Computed values

Crystal  Case  Functional  Zero-point energy correction to the adsorption energy before reaction [eV]  Change in zero-point energy from the separated reactants to the product [eV]
otherwise H-saturated Si(110)  reaction PH3(g) → PH2* + H* (dissociative adsorption) at two top atoms that surface each other across a trough (bare Si and bare Si), 1.25 nm² surface cell  r2SCAN+rVV10  0.09  0.06